At the r²SCAN+rVV10 level, ordered Hg₀.₅Cd₀.₅Cl (No. 166) shows an electron effective mass m* of 0.35 m0.

At the r2SCAN meta-GGA level, ZnMg₂SeS₂ (No. 36) shows an electron effective mass m* of 0.24 m0.

According to r²SCAN+rVV10, Si6O7Cl10 (P21/m) has an electron effective mass m* of 0.54 m0.

According to r²SCAN+rVV10, C₂H₈Cl₃MnN (No. 14) has an electron effective mass m* of 46.00 m0.

According to r²SCAN+rVV10, K2CuNbS4 (Fddd) has an electron effective mass m* of 1.90 m0.

At the r²SCAN+rVV10 level, C₁₃H₁₂F₂N₂O₄ (No. 7) shows an electron effective mass m* of 5.40 m0.

According to r²SCAN+rVV10, AcHIBr (No. 160) has an electron effective mass m* of 0.64 m0.

At the r2SCAN meta-GGA level, tetragonal MoPr₂O₆ (No. 142) shows an electron effective mass m* of 4.10 m0.

According to r2SCAN meta-GGA, 39H-SiC (No. 156) has an electron effective mass m* of 0.52 m0. In the lab, SiC (α, P63mc) shows an electron mass of 0.6 m_e (averaged effective mass).

According to r2SCAN meta-GGA, CsBaNpO4 (I4mm) has an electron effective mass m* of 4.30 m0.

At the r2SCAN meta-GGA level, Mo₂Cu₃O₉ (No. 2) shows an electron effective mass m* of 26.00 m0.

At the r²SCAN+U level, Li4MnSnW2O12 (P1) shows an electron effective mass m* of 0.93 m0.

At the r2SCAN meta-GGA level, KBrO₂F₂ (No. 63) shows an electron effective mass m* of 6.80 m0.

According to r²SCAN+rVV10, KAg3HfS4 (P-43m) has an electron effective mass m* of 0.35 m0.

According to r2SCAN meta-GGA, wadeite-type K₂Si₄O₉ has an electron effective mass m* of 0.47 m0.

According to r²SCAN+rVV10, ScAcK₂Te₄ (No. 10) has an electron effective mass m* of 0.77 m0.

At the r²SCAN+U level, PaThCo₂O₈ (No. 119) shows an electron effective mass m* of 19.00 m0.

At the r²SCAN+rVV10 level, GaGeBr5 (Cc) shows an electron effective mass m* of 0.93 m0.

According to r2SCAN meta-GGA, VPuPaO₆ (No. 163) has an electron effective mass m* of 4.30 m0.

According to r²SCAN+rVV10, C₁₆H₁₈OS (No. 2) has an electron effective mass m* of 2.40 m0.

At the r²SCAN+U level, Ba₂MnAs₂O₈ (No. 2) shows an electron effective mass m* of 0.48 m0.

According to r2SCAN meta-GGA, BeSrGe₂O₆ (No. 15) has an electron effective mass m* of 0.47 m0.

According to r²SCAN+rVV10, MgBa₂S₃ (No. 62) has an electron effective mass m* of 0.58 m0.

At the r²SCAN+rVV10 level, InBa₂Te₄ (No. 2) shows an electron effective mass m* of 0.61 m0.